First-principles data

Formula & Space group & Theory & Remark & Mixing energy relative to ZnN$_{6}$ and CdN$_{6}$ in the C2 structure [meV per atom] \\
\hline
ZnCdN12 & P1 & r²SCAN & doubtful: the cell and its end members may not have kept one structure & 6.097 \\